AuLi₂TaTe₄ (Pma2, #28) was studied in r²SCAN, where its volume equals 34.0 Å³ per atom.

Within r²SCAN, CLu₂N (P4/mmm, #123) is found to have a volume of 13.8 Å³ per atom.